Calculated properties

When rhombohedral HgNi4O5 [R-3m] is calculated with r2SCAN+U, the elastic shear modulus is 34 GPa and the E is 97 GPa.

We ran r2SCAN+U on monoclinic Cu2O(O2) [C2/c] and found that its elastic shear modulus is 47 GPa and its E is 126 GPa.

We ran r2SCAN on orthorhombic CoNi5Ga3GeAs2 [Pmn21] and found that its elastic shear modulus is 64.4 GPa and its E is 168 GPa.

When hexagonal TaWMn3Si [P63mc] is calculated with r2SCAN, the elastic shear modulus is 146 GPa and the E is 362 GPa.